C at the Rh(111)/TaN(0001) coincidence interface with N-terminated WC-type TaN (one solute atom per 1.00 nm², matched at 16:13 surface cells, rotated by 13.9°, TaN strained by 1.5% and 1.5%) was studied in r2SCAN (remark: not checked against measurements; an idealized interface, with no sites tried inside the TaN), where its segregation energy at the most stable site, relative to an interstitial site in bulk Rh (negative = favorable segregation) equals -0.28 eV.